DFT results

Calculations on Li substituting for Al paired with Ca substituting for Al in aluminum nitride (AlN) (charge 0, spin 1/2, about C1 symmetry, nucleus: Al with 4 N at 1.84 to 1.99 Å, 1.99 Å from the atom with the most spin) with DD-PBE0 on HSE06 geometries (remark: the isotropic part lacks core polarization) yield an isotropic hyperfine parameter a for ²⁷Al of -4.70 MHz and an axial part b of the aluminum-27 hyperfine interaction (A∥ = A_iso + 2b) of 1.88 MHz.
With HSE06 hybrid DFT, we obtain for vanadium (V, which isn't a vacancy) on Al's site in α-Al2O3 (R-3c) (charge -1, spin 3/2, about C3 symmetry, nucleus: Al with 6 O at 1.86 to 1.99 Å, 3.51 Å from the atom with the most spin, mean of 3 alike) (remark: the isotropic part lacks core polarization) an isotropic hyperfine parameter a for ²⁷Al of 4.12 MHz and an axial part b of the aluminum-27 hyperfine interaction (A∥ = A_iso + 2b) of 0.61 MHz.